DFT results

Q: What does r2SCAN ΔSCF on r2SCAN+rVV10 geometries give for a C atom (in C6H17HfN2O; bonded to 3 H and C; one of 2 alike) of the adsorbed product of the step O-Hf(NEtMe)3* + H2O → O-Hf(NEtMe)2(OH)* + HNEtMe (earlier: Hf(NEtMe)4 binds at O-H and loses NEtMe as HNEtMe) on hydroxylated α-cristobalite SiO<sub>2</sub>(101) (single silanols, 4.9 OH/nm²) (coverage 0.61 per nm²) (remark: its lab check passed, but had no case like this; the product may have lower forms)?
A: The E<sub>B</sub>(C 1s) (adsorbate-free surface E<sub>vac</sub> = 0, calibrated to one experimental line) is 289.69 eV.

Q: What does r2SCAN ΔSCF on r2SCAN+rVV10 geometries give for a C atom (in C2H6N; bonded to 3 H and N; one of 2 alike) of the adsorbed product of the step SiMe3(NMe2) → SiMe3* + NMe2* on adsorbate-free Mo(110) (coverage 0.89 per nm²) (remark: its lab check passed, but had no case like this; the product may have lower forms)?
A: The binding energy of the C 1s photoemission line (zero at the Fermi level, calibrated using one measured line) is 285.39 eV.